With B3LYP-D4/C-PCM with no outer waters, we obtain for [Sn(C2H3O2)(OH)(H2O)] dissolved in water (distorted trigonal pyramidal, singlet, ligand bound by 1 carboxyl O; ligand, in any protonation state: acetate) a maximum harmonic frequency ω_max of 3778 cm^-1.
With B3LYP-D4/C-PCM with no outer waters, we obtain for aqueous [Co(C7H4O3)(H2O)4] (octahedral, quartet, ligand bound by 1 carboxyl O and 1 phenolic O; ligand, in any protonation state: salicylate) a maximum harmonic frequency ω_max of 3834 cm^-1.
With B3LYP-D4/C-PCM with no outer waters, we obtain for aqueous [Ag(C2H8N2)2]⁺ (roughly tetrahedral, singlet, ligand bound by 4 amine N; ligand, in any protonation state: ethylenediamine) a maximum harmonic frequency ω_max of 3575 cm^-1.
With B3LYP-D4/C-PCM with no outer waters, we obtain for aqueous [Cu(C4H4O4)(H2O)]⁻ (distorted T-shaped, singlet, ligand bound by 2 carboxyl O; ligand, in any protonation state: succinate) a maximum harmonic frequency ω_max of 3822 cm^-1.